Crystal	Space group	Theory	Result
YPdGa	P-62m	r2SCAN	mean Bader basin volume (Y) 15.2 Å³; mean Bader basin volume (Pd) 24.0 Å³; mean Bader basin volume (Ga) 19.5 Å³
La3Cu4Sn4	Immm	r2SCAN	mean Bader basin volume (La) 23.1 Å³; mean Bader basin volume (Cu) 17.3 Å³; mean Bader basin volume (Sn) 28.4 Å³
Y<sub>3</sub>Pd<sub>2</sub>Ga<sub>3</sub>Ge	#189	r2SCAN	mean Bader basin volume (Y) 15.4 Å³; mean Bader basin volume (Pd) 25.3 Å³; mean Bader basin volume (Ga) 20.3 Å³; mean Bader basin volume (Ge) 22.4 Å³
LaCoAl<sub>4</sub>	#63	r2SCAN	mean Bader basin volume (La) 21.9 Å³; mean Bader basin volume (Co) 27.9 Å³; mean Bader basin volume (Al) 15.1 Å³
Hf2BSb	P63/mmc	r2SCAN	mean Bader basin volume (Hf) 14.1 Å³; mean Bader basin volume (B) 16.9 Å³; mean Bader basin volume (Sb) 28.7 Å³
Th<sub>3</sub>Pd<sub>4</sub>	#148	r2SCAN	mean Bader basin volume (Th) 22.5 Å³; mean Bader basin volume (Pd) 23.0 Å³
NiPt<sub>2</sub>	#71	r2SCAN	mean Bader basin volume (Ni) 10.0 Å³; mean Bader basin volume (Pt) 15.9 Å³
Pd<sub>8</sub>Ga	#139	r2SCAN	mean Bader basin volume (Pd) 15.2 Å³; mean Bader basin volume (Ga) 11.6 Å³
WMnSr<sub>2</sub>O<sub>6</sub>	P2<sub>1</sub>/c	r2SCAN+U	mean Bader basin volume (Sr) 16.0 Å³; mean Bader basin volume (Mn) 9.4 Å³; mean Bader basin volume (W) 8.4 Å³; mean Bader basin volume (O) 13.3 Å³
SrNi6Ge4	P-6m2	r2SCAN	mean Bader basin volume (Sr) 15.9 Å³; mean Bader basin volume (Ni) 12.6 Å³; mean Bader basin volume (Ge) 15.4 Å³
Na<sub>5</sub>GaGe<sub>2</sub>	#11	r2SCAN	mean Bader basin volume (Na) 12.0 Å³; mean Bader basin volume (Ga) 37.2 Å³; mean Bader basin volume (Ge) 56.5 Å³
Na<sub>3</sub>BiV<sub>2</sub>O<sub>8</sub>	#14	r2SCAN	mean Bader basin volume (Na) 8.8 Å³; mean Bader basin volume (Bi) 17.6 Å³; mean Bader basin volume (V) 7.6 Å³; mean Bader basin volume (O) 17.1 Å³
DyCuGe	#186	r2SCAN	mean Bader basin volume (Dy) 16.5 Å³; mean Bader basin volume (Cu) 16.4 Å³; mean Bader basin volume (Ge) 23.3 Å³
Mn<sub>3</sub>Ga<sub>4</sub>	#12	r2SCAN	mean Bader basin volume (Mn) 13.0 Å³; mean Bader basin volume (Ga) 17.4 Å³
Sc4CoCu2	Cmmm	r2SCAN	mean Bader basin volume (Sc) 13.0 Å³; mean Bader basin volume (Co) 26.3 Å³; mean Bader basin volume (Cu) 25.3 Å³
Sc<sub>2</sub>Ti<sub>4</sub>Al<sub>3</sub>C<sub>3</sub>	#15	r2SCAN	mean Bader basin volume (Sc) 11.3 Å³; mean Bader basin volume (Ti) 10.1 Å³; mean Bader basin volume (Al) 23.7 Å³; mean Bader basin volume (C) 14.3 Å³